Calculated properties

* an N dangling bond (backed by two Si) near the interface of Si3N4 on the polar faces of GaN, 2.7 Å into the amorphous Si3N4 from interface 1, the Ga face, (0001), of GaN against Si3N4, total charge 0, reaction: N• + H2 → N-H + H: RPBE (remark: one path at one site in one model; the released atom ends up bonded, not free; not checked against measurements) energy change from the isolated neutral dangling bond and gaseous H$_{2}$ to the initial state 1.20 eV, apparent activation energy relative to the separated neutral dangling bond and gas-phase H$_{2}$ 1.44 eV, energy of the reaction-path end point relative to the neutral dangling bond and H$_{2}$ at infinite separation -0.22 eV, reaction energy referenced to isolated reactants, with the products fully separated 0.26 eV
* unsaturated bond on a Si atom bonded to three other Si atoms, close to the interface of SiO$_{2}$ on Si(001), 0.7 Å into the Si from interface 2, total charge 0, reaction: Si• + H2 → Si-H + H: r2SCAN (remark: one path at one site in one model; the released atom ends up bonded, not free; an end point may not be fully relaxed; the same calculation in HSE06 missed its lab check) energy change from the isolated neutral dangling bond and gaseous H$_{2}$ to the initial state -0.01 eV, energy of the reaction-path end point relative to the neutral dangling bond and H$_{2}$ at infinite separation 0.09 eV, reaction energy referenced to isolated reactants, with the products fully separated 1.25 eV
* threefold-coordinated C atom with one dangling bond and three Si neighbours, near the interface between SiO$_{2}$ and 4H-SiC(11-20), 0.8 Å into the 4H-SiC from interface 2, total charge 0, reaction: C• + H2 → C-H + H: r2SCAN (remark: one path at one site in one model; the same calculation in HSE06 missed its lab check) energy change from the isolated neutral dangling bond and gaseous H$_{2}$ to the initial state 0.05 eV, apparent activation energy relative to the separated neutral dangling bond and gas-phase H$_{2}$ 0.95 eV, energy of the reaction-path end point relative to the neutral dangling bond and H$_{2}$ at infinite separation 0.37 eV, reaction energy referenced to isolated reactants, with the products fully separated 0.41 eV
* Ge dangling bond back-bonded to three Si atoms near the SiO$_{2}$/relaxed Si$_{0.75}$Ge$_{0.25}$(001) interface, 0.5 Å into the Si0.75Ge0.25 from interface 2, total charge 0, reaction: Ge• + H2 → Ge-H + H: r2SCAN (remark: one path at one site in one model; the released atom ends up bonded, not free; the reactants have a lower arrangement; the same calculation in HSE06 missed its lab check) energy change from the isolated neutral dangling bond and gaseous H$_{2}$ to the initial state 0.77 eV
* As_2O≡Ga• centre near the interface of Al$_{2}$O$_{3}$ on cation-terminated In$_{0.5}$Ga$_{0.5}$As(001), 0.5 Å into the In0.5Ga0.5As from interface 1, the upper cation-terminated (001) face of In0.5Ga0.5As against Al2O3, total charge 0, reaction: Ga• + H2 → Ga-H + H: r2SCAN (remark: one path at one site in one model; the released atom ends up bonded, not free; not checked against measurements) energy change from the isolated neutral dangling bond and gaseous H$_{2}$ to the initial state -0.03 eV, apparent activation energy relative to the separated neutral dangling bond and gas-phase H$_{2}$ 0.84 eV, reaction energy referenced to isolated reactants, with the products fully separated 1.56 eV
* near-interface Si dangling bond (back bonds: 2 Si, 1 O) in a HfO$_{2}$/SiO$_{2}$/Si(001) stack, 0.5 Å into the Si from interface 4, the lower (001) face of Si against SiO2, total charge 0, reaction: Si• + H2 → Si-H + H: HISS (remark: one path at one site in one model; the released atom ends up bonded, not free; the same calculation in HSE06 missed its lab check) energy change from the isolated neutral dangling bond and gaseous H$_{2}$ to the initial state -0.15 eV, apparent activation energy relative to the separated neutral dangling bond and gas-phase H$_{2}$ 0.86 eV, reaction energy referenced to isolated reactants, with the products fully separated 0.82 eV